Q: What does DFT-r2SCAN give for Ag3PS4 (Pmn21)?
A: The decomposition energy for release of solid S is 0.51 eV per S atom and the first-step mass loss due to S release is 26.6 %.